Calculations on the reaction Hf-O + CH3OH → Hf-OCH3 + H-O of one molecule with one Hf-O bond in amorphous HfSiO4 (at one 2.11 Å bond picked as typical, with the attacked Hf bonded to 6 O, and the leaving O to 1 Si and 2 Hf at angles of 92° and 135° to the bond, in the product) with r2SCAN+rVV10 (remark: a learned potential made the glass; other bonds change too; the attacked bond doesn't fully break) yield an attacked-Hf Bader charge of 2.66 e, a Bader charge on the leaving O atom of -1.44 e, a q_Bader(O of the molecule) of -1.26 e and a partial charge (Bader) on the transferred H of 0.64 e.